DFT results

Compound; Symmetry; Functional; Mean electron effective mass [m_e]
KCaPS₄; P2₁/m; r2SCAN+rVV10; 0.89
Rb₂Hg₃Sn₂S₈; P2₁/c; r2SCAN+rVV10; 0.43
C₄H₈N₂OS; P2₁/c; r2SCAN+rVV10; 2.90
Sr6MnN5; P63/mcm; DFT-r2SCAN; 4.40